Within optB88-vdW//rev-vdW-DF2, CH3O adsorbed on Rh(111) precovered with 9.9 F per nm² (1.01 nm² cell) (remark: the same calculation in rev-vdW-DF2 missed its lab check on clean surfaces) is found to have a formation energy (against CH4(g), H2O(g) and H2(g)) of 0.54 eV and a change in adsorption energy from the clean surface (positive if weaker) of -0.22 eV.
A Cu substitutional on Sn (Cu<sub>Sn</sub>) in cassiterite (stannic oxide) (defect charge -1, spin moment 2 μ<sub>B</sub>, concentration 1·10²⁰ cm⁻³, RTA solution at T = 300 K, neglecting scattering by free electrons and holes) was studied in PBEsol (partly with r2SCAN force constants) + T-matrix and Boltzmann transport (remark: the same calculation in r2SCAN missed its lab check on dopants that give free carriers; the defect's scattering is probably a little low; leaves out scattering by the defect's spin or reorientation), where its phonon frequency (below which 50% of the heat is carried) equals 2.7 THz and its phonon mean free path (below which 50% of the heat is carried) equals 65 nm.